Relaxed structures from a DFT study of Hf on Ru's site at the coherent twin boundary on (10-11) in Ru (P63/mmc)

They can include metastable forms and reference structures, such as a clean host or a free molecule. Learned potentials proposed many of the starting structures, and made any amorphous part.

A guest at one site (HfRu251), relaxed in r2SCAN:
252
Lattice="0 -9.7272 0 9.465 4.8636 0 0 0 37.0777" pbc="T T T"
Ru 0 -4.649 0.793
Ru 2.704 -4.649 0.793
Ru 5.409 -4.648 0.795
Ru 8.113 -4.647 0.794
Ru 1.352 0.217 0.794
Ru 4.056 0.217 0.794
Ru 6.76 0.216 0.795
Ru 0.001 -7.267 1.136
Ru 2.704 -7.267 1.136
Ru 1.352 -2.405 1.134
Ru 4.056 -2.403 1.137
Ru 6.762 -2.402 1.132
Ru 5.407 2.462 1.132
Ru 8.113 2.46 1.137
Ru 1.352 -5.771 2.844
Ru 4.057 -5.771 2.838
Ru 6.758 -5.773 2.843
Ru 0 -0.909 2.835
Ru 2.704 -0.909 2.835
Ru 5.411 -0.91 2.843
Ru 8.112 -0.907 2.838
Ru 1.352 -8.395 3.188
Ru 2.707 -3.529 3.183
Ru 5.407 -3.529 3.189
Ru 8.109 -3.53 3.186
Ru 4.06 1.333 3.186
Ru 6.762 1.334 3.189
Ru 9.462 1.335 3.183
Ru 2.709 -6.913 4.903
Ru 5.41 -6.907 4.909
Ru 1.352 -2.043 4.911
Ru 4.057 -2.041 4.904
Ru 6.76 -2.043 4.909
Ru 9.461 -2.05 4.903
Ru 8.112 2.823 4.904
Ru 1.352 -4.657 5.244
Ru 4.053 -4.654 5.226
Ru 6.766 -4.657 5.231
Ru 9.449 -4.676 5.218
Ru 2.72 0.188 5.218
Ru 5.403 0.206 5.231
Ru 8.117 0.209 5.226
Ru 1.352 -8.059 6.877
Ru 2.706 -3.158 6.936
Ru 5.41 -3.169 6.931
Ru 8.121 -3.165 6.937
Ru 4.048 1.699 6.937
Ru 6.759 1.695 6.931
Ru 9.464 1.705 6.936
Ru 2.758 -5.719 7.272
Ru 5.415 -5.749 7.322
Ru 1.352 -0.877 7.343
Ru 4.06 -0.886 7.308
Ru 6.754 -0.885 7.322
Ru 9.411 -0.855 7.272
Ru 8.11 3.978 7.308
Hf 1.352 -6.942 9.217
Ru 4.097 -6.943 9.217
Ru 9.441 -4.372 9.217
Ru 4.047 -4.339 9.217
Ru 6.756 -4.327 9.217
Ru 1.352 -4.246 9.217
Ru 2.725 -2.085 9.217
Ru 5.393 -2.084 9.217
Ru 8.072 -2.079 9.217
Ru 2.729 0.491 9.217
Ru 5.413 0.536 9.217
Ru 8.122 0.525 9.217
Ru 6.776 2.78 9.217
Ru 9.445 2.778 9.217
Ru 5.415 -5.749 11.111
Ru 1.352 -0.877 11.091
Ru 4.06 -0.886 11.125
Ru 6.754 -0.885 11.111
Ru 8.11 3.978 11.125
Ru 2.758 -5.719 11.161
Ru 9.411 -0.855 11.161
Ru 2.706 -3.158 11.498
Ru 5.41 -3.169 11.502
Ru 8.121 -3.165 11.497
Ru 4.048 1.699 11.497
Ru 6.759 1.695 11.502
Ru 9.464 1.705 11.498
Ru 1.352 -8.059 11.556
Ru 1.352 -4.657 13.189
Ru 4.053 -4.654 13.207
Ru 6.766 -4.657 13.202
Ru 9.449 -4.676 13.215
Ru 2.72 0.188 13.215
Ru 5.403 0.206 13.202
Ru 8.117 0.209 13.207
Ru 2.709 -6.913 13.531
Ru 5.41 -6.907 13.524
Ru 1.352 -2.043 13.522
Ru 4.057 -2.041 13.53
Ru 6.76 -2.043 13.524
Ru 9.461 -2.05 13.531
Ru 8.112 2.823 13.53
Ru 1.352 -8.395 15.245
Ru 5.407 -3.529 15.244
Ru 8.109 -3.53 15.248
Ru 4.06 1.333 15.248
Ru 6.762 1.334 15.244
Ru 2.707 -3.529 15.251
Ru 9.462 1.335 15.251
Ru 1.352 -5.771 15.59
Ru 4.057 -5.771 15.596
Ru 6.758 -5.773 15.591
Ru 0 -0.909 15.598
Ru 2.704 -0.909 15.598
Ru 5.411 -0.91 15.591
Ru 8.112 -0.907 15.596
Ru 0.001 -7.267 17.298
Ru 2.704 -7.267 17.298
Ru 1.352 -2.405 17.3
Ru 4.056 -2.403 17.297
Ru 6.762 -2.402 17.301
Ru 5.407 2.462 17.301
Ru 8.113 2.46 17.297
Ru 0 -4.649 17.64
Ru 2.704 -4.649 17.64
Ru 5.409 -4.648 17.639
Ru 8.113 -4.647 17.639
Ru 1.352 0.217 17.639
Ru 4.056 0.217 17.639
Ru 6.76 0.216 17.639
Ru 4.058 -6.138 19.35
Ru 8.111 -1.275 19.35
Ru 1.352 -6.138 19.352
Ru 6.761 -6.137 19.352
Ru 0 -1.275 19.352
Ru 2.704 -1.275 19.352
Ru 5.408 -1.274 19.352
Ru 0 -8.383 19.693
Ru 1.352 -3.519 19.692
Ru 4.057 -3.519 19.692
Ru 6.76 -3.518 19.693
Ru 2.705 1.344 19.693
Ru 5.409 1.346 19.693
Ru 8.113 1.345 19.692
Ru 0.001 -5.013 21.398
Ru 2.704 -5.013 21.398
Ru 5.408 -5.013 21.398
Ru 8.113 -5.014 21.397
Ru 4.057 -0.15 21.397
Ru 1.352 -0.15 21.398
Ru 6.761 -0.15 21.398
Ru 1.352 -7.255 21.744
Ru 4.056 -7.256 21.743
Ru 0 -2.392 21.744
Ru 2.704 -2.392 21.744
Ru 5.408 -2.392 21.744
Ru 8.113 -2.392 21.743
Ru 6.761 2.471 21.744
Ru 0 -8.742 23.463
Ru 1.352 -3.878 23.463
Ru 4.057 -3.878 23.463
Ru 6.761 -3.878 23.463
Ru 2.704 0.986 23.463
Ru 5.409 0.985 23.463
Ru 8.113 0.985 23.463
Ru 0 -6.125 23.784
Ru 2.705 -6.125 23.784
Ru 5.409 -6.124 23.784
Ru 1.352 -1.261 23.784
Ru 4.056 -1.261 23.783
Ru 6.761 -1.261 23.784
Ru 8.113 3.603 23.783
Ru 1.352 -7.614 25.481
Ru 4.056 -7.614 25.481
Ru 0 -2.75 25.481
Ru 2.704 -2.75 25.481
Ru 5.408 -2.751 25.481
Ru 8.113 -2.751 25.481
Ru 6.761 2.113 25.481
Ru 1.352 -5.036 25.871
Ru 4.056 -5.036 25.871
Ru 6.761 -5.036 25.871
Ru 0 -0.173 25.871
Ru 2.704 -0.173 25.871
Ru 5.408 -0.173 25.871
Ru 8.113 -0.173 25.871
Ru 1.352 -8.706 27.756
Ru 0 -6.466 27.756
Ru 2.704 -6.466 27.756
Ru 5.409 -6.466 27.756
Ru 0 -3.843 27.756
Ru 2.705 -3.843 27.756
Ru 5.408 -3.843 27.756
Ru 8.113 -3.842 27.756
Ru 1.352 -1.603 27.756
Ru 4.057 -1.602 27.756
Ru 6.761 -1.602 27.756
Ru 4.056 1.021 27.756
Ru 6.761 1.021 27.756
Ru 8.113 3.261 27.756
Ru 1.352 -5.036 29.64
Ru 4.056 -5.036 29.641
Ru 6.761 -5.036 29.64
Ru 0 -0.173 29.64
Ru 2.704 -0.173 29.64
Ru 5.408 -0.173 29.64
Ru 8.113 -0.173 29.641
Ru 1.352 -7.614 30.03
Ru 4.056 -7.614 30.03
Ru 0 -2.75 30.03
Ru 2.704 -2.75 30.03
Ru 5.408 -2.751 30.03
Ru 8.113 -2.751 30.03
Ru 6.761 2.113 30.03
Ru 0 -6.125 31.728
Ru 2.705 -6.125 31.728
Ru 5.409 -6.124 31.727
Ru 1.352 -1.261 31.727
Ru 4.056 -1.261 31.728
Ru 6.761 -1.261 31.727
Ru 8.113 3.603 31.728
Ru 0 -8.742 32.048
Ru 1.352 -3.878 32.049
Ru 4.057 -3.878 32.048
Ru 6.761 -3.878 32.048
Ru 2.704 0.986 32.048
Ru 5.409 0.985 32.048
Ru 8.113 0.985 32.048
Ru 1.352 -7.255 33.767
Ru 4.056 -7.256 33.768
Ru 0 -2.392 33.767
Ru 2.704 -2.392 33.767
Ru 5.408 -2.392 33.767
Ru 8.113 -2.392 33.768
Ru 6.761 2.471 33.767
Ru 0.001 -5.013 34.113
Ru 2.704 -5.013 34.113
Ru 5.408 -5.013 34.113
Ru 8.113 -5.014 34.114
Ru 4.057 -0.15 34.114
Ru 1.352 -0.15 34.113
Ru 6.761 -0.15 34.113
Ru 0 -8.383 35.818
Ru 1.352 -3.519 35.819
Ru 4.057 -3.519 35.819
Ru 6.76 -3.518 35.818
Ru 2.705 1.344 35.818
Ru 5.409 1.346 35.818
Ru 8.113 1.345 35.819
Ru 1.352 -6.138 36.16
Ru 4.058 -6.138 36.161
Ru 6.761 -6.137 36.159
Ru 0 -1.275 36.159
Ru 2.704 -1.275 36.159
Ru 5.408 -1.274 36.159
Ru 8.111 -1.275 36.161

A guest at one site (HfRu251), relaxed in r2SCAN:
252
Lattice="0 -9.7272 0 9.465 4.8636 0 0 0 37.0777" pbc="T T T"
Ru 0 -4.648 0.794
Ru 2.704 -4.648 0.793
Ru 5.409 -4.648 0.794
Ru 8.114 -4.647 0.791
Ru 1.352 0.217 0.794
Ru 4.056 0.217 0.794
Ru 6.76 0.216 0.791
Ru 0 -7.267 1.135
Ru 2.704 -7.265 1.136
Ru 1.353 -2.404 1.134
Ru 4.056 -2.404 1.134
Ru 6.762 -2.404 1.134
Ru 5.408 2.46 1.135
Ru 8.111 2.46 1.134
Ru 1.352 -5.773 2.837
Ru 4.057 -5.773 2.837
Ru 6.76 -5.776 2.844
Ru 2.704 -0.904 2.844
Ru 5.41 -0.909 2.839
Ru 8.114 -0.912 2.844
Ru 9.463 3.954 2.839
Ru 1.351 -8.395 3.187
Ru 2.704 -3.529 3.188
Ru 5.41 -3.533 3.184
Ru 8.109 -3.53 3.185
Ru 4.058 1.333 3.187
Ru 6.765 1.333 3.185
Ru 9.464 1.33 3.184
Ru 2.704 -6.901 4.913
Ru 5.417 -6.905 4.906
Ru 1.352 -2.05 4.891
Ru 4.057 -2.05 4.891
Ru 6.757 -2.046 4.904
Ru 9.457 -2.042 4.906
Ru 8.117 2.818 4.904
Ru 0 -9.522 5.224
Ru 1.348 -4.66 5.226
Ru 4.06 -4.66 5.226
Ru 6.768 -4.657 5.231
Ru 2.704 0.205 5.238
Ru 5.408 0.205 5.224
Ru 8.105 0.206 5.231
Ru 1.344 -8.017 6.911
Ru 2.704 -3.159 6.92
Ru 5.412 -3.179 6.94
Ru 8.12 -3.169 6.942
Ru 4.064 1.71 6.911
Ru 6.754 1.695 6.942
Ru 9.461 1.684 6.94
Ru 2.704 -5.758 7.332
Ru 5.412 -5.741 7.315
Ru 1.328 -0.924 7.271
Ru 4.081 -0.924 7.271
Ru 6.761 -0.887 7.32
Ru 9.462 -0.877 7.315
Ru 8.112 3.976 7.32
Ru 1.336 -6.9 9.217
Ru 4.072 -6.9 9.217
Ru 1.322 -4.311 9.217
Ru 4.086 -4.311 9.217
Ru 6.745 -4.301 9.217
Ru 9.405 -4.311 9.217
Ru 0.014 -2.054 9.217
Ru 2.704 -2.141 9.217
Ru 5.395 -2.054 9.217
Ru 8.106 -2.06 9.217
Hf 2.704 0.534 9.217
Ru 5.469 0.553 9.217
Ru 8.128 0.563 9.217
Ru 6.768 2.804 9.217
Ru 2.704 -5.758 11.102
Ru 5.412 -5.741 11.118
Ru 6.761 -0.887 11.114
Ru 9.462 -0.877 11.118
Ru 8.112 3.976 11.114
Ru 1.328 -0.924 11.162
Ru 4.081 -0.924 11.162
Ru 1.344 -8.017 11.522
Ru 2.704 -3.159 11.514
Ru 5.412 -3.179 11.494
Ru 8.12 -3.169 11.491
Ru 4.064 1.71 11.522
Ru 6.754 1.695 11.491
Ru 9.461 1.684 11.494
Ru 0 -9.522 13.209
Ru 1.348 -4.66 13.207
Ru 4.06 -4.66 13.207
Ru 6.768 -4.657 13.203
Ru 2.704 0.205 13.196
Ru 5.408 0.205 13.209
Ru 8.105 0.206 13.203
Ru 2.704 -6.901 13.52
Ru 5.417 -6.905 13.528
Ru 1.352 -2.05 13.543
Ru 4.057 -2.05 13.543
Ru 6.757 -2.046 13.53
Ru 9.457 -2.042 13.528
Ru 8.117 2.818 13.53
Ru 1.351 -8.395 15.246
Ru 2.704 -3.529 15.245
Ru 5.41 -3.533 15.249
Ru 8.109 -3.53 15.248
Ru 4.058 1.333 15.246
Ru 6.765 1.333 15.248
Ru 9.464 1.33 15.249
Ru 1.352 -5.773 15.597
Ru 4.057 -5.773 15.597
Ru 6.76 -5.776 15.589
Ru 2.704 -0.904 15.589
Ru 5.41 -0.909 15.595
Ru 8.114 -0.912 15.589
Ru 9.463 3.954 15.595
Ru 0 -7.267 17.298
Ru 2.704 -7.265 17.298
Ru 1.353 -2.404 17.299
Ru 4.056 -2.404 17.299
Ru 6.762 -2.404 17.299
Ru 5.408 2.46 17.298
Ru 8.111 2.46 17.299
Ru 0 -4.648 17.64
Ru 2.704 -4.648 17.64
Ru 5.409 -4.648 17.64
Ru 8.114 -4.647 17.642
Ru 1.352 0.217 17.639
Ru 4.056 0.217 17.639
Ru 6.76 0.216 17.642
Ru 1.352 -6.139 19.352
Ru 4.057 -6.139 19.352
Ru 6.761 -6.137 19.352
Ru 0.001 -1.275 19.351
Ru 2.704 -1.273 19.35
Ru 5.408 -1.275 19.351
Ru 8.112 -1.274 19.352
Ru -0.001 -8.383 19.691
Ru 1.352 -3.519 19.692
Ru 4.056 -3.519 19.692
Ru 6.76 -3.519 19.693
Ru 2.704 1.344 19.693
Ru 5.409 1.344 19.691
Ru 8.114 1.345 19.693
Ru 0 -5.014 21.398
Ru 2.704 -5.013 21.398
Ru 5.408 -5.014 21.398
Ru 8.113 -5.014 21.398
Ru 1.352 -0.15 21.398
Ru 4.057 -0.15 21.398
Ru 6.761 -0.15 21.398
Ru 1.353 -7.256 21.744
Ru 4.056 -7.256 21.744
Ru 0 -2.393 21.744
Ru 2.704 -2.392 21.744
Ru 5.409 -2.393 21.744
Ru 8.113 -2.392 21.744
Ru 6.76 2.471 21.744
Ru 0 -8.742 23.463
Ru 1.352 -3.878 23.463
Ru 4.057 -3.878 23.463
Ru 6.761 -3.878 23.463
Ru 2.704 0.985 23.463
Ru 5.408 0.985 23.463
Ru 8.112 0.985 23.463
Ru 0 -6.125 23.783
Ru 2.704 -6.125 23.784
Ru 5.409 -6.125 23.783
Ru 1.352 -1.261 23.784
Ru 4.056 -1.261 23.784
Ru 6.761 -1.261 23.784
Ru 8.113 3.603 23.784
Ru 1.352 -7.614 25.481
Ru 4.057 -7.614 25.481
Ru 0 -2.751 25.481
Ru 2.704 -2.75 25.481
Ru 5.408 -2.751 25.481
Ru 8.113 -2.751 25.481
Ru 6.761 2.113 25.481
Ru 1.352 -5.036 25.871
Ru 4.056 -5.036 25.871
Ru 6.761 -5.037 25.871
Ru 0 -0.173 25.871
Ru 2.704 -0.173 25.871
Ru 5.409 -0.173 25.871
Ru 8.113 -0.173 25.871
Ru 1.352 -8.706 27.756
Ru 0 -6.466 27.756
Ru 2.704 -6.466 27.756
Ru 5.408 -6.466 27.756
Ru 0 -3.842 27.756
Ru 2.704 -3.843 27.756
Ru 5.408 -3.842 27.756
Ru 8.113 -3.843 27.756
Ru 1.352 -1.603 27.756
Ru 4.056 -1.603 27.756
Ru 6.761 -1.603 27.756
Ru 4.057 1.021 27.756
Ru 6.76 1.021 27.756
Ru 8.112 3.261 27.756
Ru 1.352 -5.036 29.64
Ru 4.056 -5.036 29.64
Ru 6.761 -5.037 29.64
Ru 0 -0.173 29.64
Ru 2.704 -0.173 29.64
Ru 5.409 -0.173 29.64
Ru 8.113 -0.173 29.64
Ru 1.352 -7.614 30.03
Ru 4.057 -7.614 30.03
Ru 0 -2.751 30.03
Ru 2.704 -2.75 30.03
Ru 5.408 -2.751 30.03
Ru 8.113 -2.751 30.03
Ru 6.761 2.113 30.03
Ru 0 -6.125 31.728
Ru 2.704 -6.125 31.728
Ru 5.409 -6.125 31.728
Ru 1.352 -1.261 31.728
Ru 4.056 -1.261 31.728
Ru 6.761 -1.261 31.727
Ru 8.113 3.603 31.727
Ru 0 -8.742 32.048
Ru 1.352 -3.878 32.048
Ru 4.057 -3.878 32.048
Ru 6.761 -3.878 32.048
Ru 2.704 0.985 32.048
Ru 5.408 0.985 32.048
Ru 8.112 0.985 32.048
Ru 1.353 -7.256 33.767
Ru 4.056 -7.256 33.767
Ru 0 -2.393 33.768
Ru 2.704 -2.392 33.767
Ru 5.409 -2.393 33.768
Ru 8.113 -2.392 33.767
Ru 6.76 2.471 33.767
Ru 0 -5.014 34.113
Ru 2.704 -5.013 34.114
Ru 5.408 -5.014 34.113
Ru 8.113 -5.014 34.113
Ru 1.352 -0.15 34.114
Ru 4.057 -0.15 34.114
Ru 6.761 -0.15 34.113
Ru -0.001 -8.383 35.82
Ru 1.352 -3.519 35.819
Ru 4.056 -3.519 35.819
Ru 6.76 -3.519 35.818
Ru 2.704 1.344 35.818
Ru 5.409 1.344 35.82
Ru 8.114 1.345 35.818
Ru 1.352 -6.139 36.159
Ru 4.057 -6.139 36.159
Ru 6.761 -6.137 36.159
Ru 0.001 -1.275 36.16
Ru 2.704 -1.273 36.161
Ru 5.408 -1.275 36.16
Ru 8.112 -1.274 36.159

A guest at one site (HfRu251), relaxed in r2SCAN:
252
Lattice="0 -9.7272 0 9.465 4.8636 0 0 0 37.0777" pbc="T T T"
Ru 2.704 -4.647 0.795
Ru 5.41 -4.645 0.789
Ru 8.111 -4.649 0.794
Ru 1.352 0.216 0.789
Ru 4.056 0.216 0.789
Ru 6.763 0.215 0.794
Ru 9.464 0.219 0.789
Ru 2.704 -7.265 1.133
Ru 1.35 -2.402 1.13
Ru 4.058 -2.402 1.13
Ru 6.759 -2.402 1.136
Ru 9.461 -2.402 1.132
Ru 5.412 2.461 1.132
Ru 8.115 2.461 1.136
Ru 1.349 -5.778 2.834
Ru 4.06 -5.778 2.834
Ru 6.762 -5.769 2.843
Ru 2.704 -0.904 2.843
Ru 5.41 -0.901 2.838
Ru 8.112 -0.905 2.843
Ru 9.464 3.963 2.838
Ru 1.341 -8.404 3.181
Ru 0 -3.524 3.178
Ru 2.704 -3.522 3.194
Ru 5.408 -3.524 3.178
Ru 8.117 -3.525 3.188
Ru 4.068 1.324 3.181
Ru 6.756 1.339 3.188
Ru 0.006 -6.909 4.921
Ru 2.704 -6.93 4.872
Ru 5.402 -6.909 4.921
Ru 1.346 -2.032 4.91
Ru 4.062 -2.032 4.91
Ru 6.76 -2.046 4.912
Ru 8.113 2.818 4.912
Ru 6.755 -4.661 5.233
Ru 9.459 -4.663 5.218
Ru 1.318 -4.644 5.195
Ru 4.09 -4.644 5.195
Ru 2.704 0.223 5.25
Ru 5.415 0.201 5.218
Ru 8.118 0.202 5.233
Ru 1.324 -8.066 6.942
Ru 0.009 -3.177 6.941
Ru 5.399 -3.177 6.941
Ru 8.102 -3.173 6.936
Ru 2.704 -3.065 6.92
Ru 4.085 1.661 6.942
Ru 6.771 1.691 6.936
Hf 2.704 -5.677 7.31
Ru 5.466 -5.749 7.318
Ru 1.331 -0.877 7.339
Ru 4.077 -0.877 7.339
Ru 6.752 -0.885 7.332
Ru 9.408 -0.885 7.318
Ru 8.122 3.978 7.332
Ru 0 -9.191 9.22
Ru 1.342 -6.959 9.244
Ru 4.067 -6.959 9.244
Ru 6.758 -4.319 9.227
Ru 2.704 -2.067 9.226
Ru 5.418 -2.071 9.222
Ru 8.11 -2.085 9.223
Ru 5.408 0.536 9.22
Ru 8.115 0.545 9.227
Ru 2.704 0.562 9.23
Ru 6.763 2.779 9.223
Ru 9.455 2.793 9.222
Ru 1.337 -4.284 9.312
Ru 4.071 -4.284 9.312
Ru 5.414 -5.751 11.121
Ru 2.704 -5.747 11.102
Ru 1.352 -0.89 11.114
Ru 4.057 -0.89 11.114
Ru 6.763 -0.891 11.119
Ru 9.46 -0.887 11.121
Ru 8.111 3.973 11.119
Ru 1.353 -8.044 11.518
Ru 2.704 -3.169 11.496
Ru 5.413 -3.171 11.503
Ru 8.115 -3.173 11.508
Ru 4.055 1.683 11.518
Ru 6.758 1.69 11.508
Ru 9.46 1.692 11.503
Ru 1.352 -4.663 13.205
Ru 4.057 -4.663 13.205
Ru 6.761 -4.664 13.205
Ru 9.461 -4.664 13.207
Ru 2.704 0.207 13.2
Ru 5.413 0.2 13.207
Ru 8.113 0.2 13.205
Ru 0 -6.911 13.527
Ru 2.704 -6.907 13.523
Ru 5.409 -6.911 13.527
Ru 1.351 -2.042 13.53
Ru 4.058 -2.042 13.53
Ru 6.761 -2.047 13.525
Ru 8.112 2.817 13.525
Ru 1.352 -8.395 15.245
Ru 0.001 -3.532 15.245
Ru 2.704 -3.53 15.243
Ru 5.408 -3.532 15.245
Ru 8.112 -3.532 15.245
Ru 4.057 1.332 15.245
Ru 6.761 1.331 15.245
Ru 1.353 -5.774 15.592
Ru 4.056 -5.774 15.592
Ru 6.76 -5.773 15.593
Ru 0 -0.91 15.59
Ru 2.704 -0.909 15.588
Ru 5.408 -0.91 15.59
Ru 8.114 -0.909 15.593
Ru 0 -7.268 17.297
Ru 2.704 -7.267 17.296
Ru 1.352 -2.406 17.296
Ru 4.057 -2.406 17.296
Ru 6.761 -2.405 17.296
Ru 5.408 2.459 17.297
Ru 8.113 2.459 17.296
Ru -0.001 -4.65 17.637
Ru 2.704 -4.649 17.637
Ru 5.409 -4.65 17.637
Ru 8.113 -4.649 17.638
Ru 1.352 0.214 17.638
Ru 4.056 0.214 17.638
Ru 6.76 0.214 17.638
Ru 1.352 -6.139 19.349
Ru 4.057 -6.139 19.349
Ru 6.761 -6.139 19.349
Ru 0.001 -1.276 19.349
Ru 2.704 -1.276 19.349
Ru 5.408 -1.276 19.349
Ru 8.113 -1.276 19.349
Ru 0 -8.384 19.689
Ru 1.353 -3.52 19.69
Ru 4.056 -3.52 19.69
Ru 6.76 -3.52 19.69
Ru 2.704 1.343 19.69
Ru 5.408 1.343 19.689
Ru 8.113 1.344 19.69
Ru 0 -5.015 21.395
Ru 2.704 -5.015 21.395
Ru 5.408 -5.015 21.395
Ru 8.113 -5.015 21.395
Ru 1.352 -0.152 21.395
Ru 4.057 -0.152 21.395
Ru 6.761 -0.151 21.395
Ru 1.352 -7.257 21.742
Ru 4.056 -7.257 21.742
Ru 0 -2.393 21.741
Ru 2.704 -2.394 21.741
Ru 5.409 -2.393 21.741
Ru 8.113 -2.393 21.742
Ru 6.76 2.47 21.742
Ru 0 -8.743 23.461
Ru 1.352 -3.879 23.461
Ru 4.056 -3.879 23.461
Ru 6.761 -3.879 23.461
Ru 2.704 0.985 23.461
Ru 5.408 0.984 23.461
Ru 8.113 0.984 23.461
Ru 0 -6.126 23.781
Ru 2.704 -6.125 23.781
Ru 5.409 -6.126 23.781
Ru 1.352 -1.262 23.781
Ru 4.056 -1.262 23.781
Ru 6.76 -1.262 23.781
Ru 8.113 3.602 23.781
Ru 1.352 -7.615 25.478
Ru 4.056 -7.615 25.478
Ru 0 -2.752 25.478
Ru 2.704 -2.752 25.479
Ru 5.408 -2.752 25.478
Ru 8.113 -2.751 25.479
Ru 6.761 2.112 25.479
Ru 1.352 -5.037 25.869
Ru 4.056 -5.037 25.869
Ru 6.76 -5.037 25.869
Ru 0 -0.174 25.869
Ru 2.704 -0.174 25.868
Ru 5.409 -0.174 25.869
Ru 8.113 -0.174 25.869
Ru 1.352 -8.707 27.753
Ru 0 -6.467 27.753
Ru 2.704 -6.467 27.754
Ru 5.408 -6.467 27.753
Ru 0 -3.843 27.753
Ru 2.704 -3.843 27.753
Ru 5.408 -3.843 27.753
Ru 8.113 -3.843 27.753
Ru 1.352 -1.603 27.753
Ru 4.056 -1.603 27.753
Ru 6.761 -1.603 27.753
Ru 4.057 1.02 27.753
Ru 6.761 1.021 27.753
Ru 8.113 3.261 27.753
Ru 1.352 -5.037 29.638
Ru 4.056 -5.037 29.638
Ru 6.761 -5.037 29.638
Ru 0 -0.173 29.638
Ru 2.704 -0.173 29.637
Ru 5.409 -0.173 29.638
Ru 8.113 -0.173 29.638
Ru 1.352 -7.615 30.028
Ru 4.056 -7.615 30.028
Ru 0 -2.751 30.028
Ru 2.704 -2.751 30.028
Ru 5.409 -2.751 30.028
Ru 8.113 -2.751 30.028
Ru 6.76 2.112 30.028
Ru 0 -6.125 31.726
Ru 2.704 -6.125 31.725
Ru 5.408 -6.125 31.726
Ru 1.352 -1.261 31.725
Ru 4.057 -1.261 31.725
Ru 6.761 -1.261 31.725
Ru 8.113 3.602 31.725
Ru 0 -8.742 32.047
Ru 1.353 -3.878 32.046
Ru 4.056 -3.878 32.046
Ru 6.761 -3.878 32.046
Ru 2.704 0.985 32.045
Ru 5.409 0.985 32.047
Ru 8.113 0.985 32.046
Ru 1.352 -7.256 33.765
Ru 4.057 -7.256 33.765
Ru 0 -2.392 33.765
Ru 2.704 -2.392 33.764
Ru 5.409 -2.392 33.765
Ru 8.113 -2.392 33.764
Ru 6.761 2.472 33.764
Ru 2.704 -5.013 34.11
Ru 5.41 -5.014 34.112
Ru 8.113 -5.013 34.11
Ru 1.352 -0.151 34.112
Ru 4.057 -0.151 34.112
Ru 9.464 -0.151 34.112
Ru 6.761 -0.15 34.11
Ru 0 -8.381 35.817
Ru 1.353 -3.52 35.816
Ru 4.056 -3.52 35.816
Ru 6.762 -3.519 35.817
Ru 2.704 1.345 35.816
Ru 5.409 1.346 35.817
Ru 8.112 1.345 35.817
Ru 1.352 -6.138 36.159
Ru 4.056 -6.138 36.159
Ru 6.759 -6.137 36.155
Ru 0 -1.275 36.159
Ru 2.704 -1.275 36.156
Ru 5.408 -1.275 36.159
Ru 8.114 -1.273 36.155
